Calculations on Ti3GeO [Pm-3m] with hybrid DFT (HSE06) (remark: doubtful) yield a formation energy per atom of -1.28 eV atom⁻¹.
Calculations on Sn4AgAuPd4 [Pm, monoclinic] with DFT (PBEsol) yield an incompressibility of 120 GPa.
With HSE06+D3, we obtain for InHgTeI [P3m1, trigonal] (+1.6% biaxial strain parallel to (0001), zero out-of-plane strain) a m_e* of 0.14 m0.
Calculations on Zr8SiC3 [R-3m] with DFT (r2SCAN) yield a volume of 19.0 A^3/atom.